DFT results

DFT-r2SCAN predicts that Fe4Ir2AlSi (space group P-4m2) has an aluminum electric field gradient (V_zz) of -0.10 ×10²¹ V/m², an asymmetry parameter of the electric field gradient at Al of 0.00, an unsigned quadrupole coupling constant (QCC) of Al of 0.355 MHz, a highest-frequency Al NQR line of 0.107 MHz, a silicon electric field gradient (V_zz) of 0.08 ×10²¹ V/m² and an asymmetry parameter of the electric field gradient at Si of 0.00.